Calculated properties

TPSS predicts that CeZr in R-3m has an enthalpy of formation of 0.14 eV/atom.